Computed values

At the HSEsol level, Cu8MgBe15Ga8Te32 (space group P-4) shows a magnetic moment of 0.0 μB/atom.
At the DFT-r2SCAN level, the Nb6AlSn(312) surface (space group Pm-3) shows a surface formation energy of 2.1 J/m^2.
According to r²SCAN+rVV10, MgTi3N4 (space group I4/mmm) has a magnetic moment of 0.0 μB/atom.
At the DFT-r2SCAN level, ordered ScSe0.75S0.25 (space group Cmmm) shows a γ (most stable face and termination) of 0.41 J/m^2 and a work function Φ for the most stable facet and termination of 2.97 eV.